Computed values

[DFT-PBEsol] rhombohedral Mg-Hf-Pt compound Mg2Hf2Pt3 in R-3m, No. 166: N(E) within ~0.2 eV of EF = 0.442 states/eV per atom, G_VRH = 46.12 GPa, Hill-averaged Young's modulus = 123.1 GPa, C11 = 211.8 GPa, C12 = 115.9 GPa, C13 = 87.71 GPa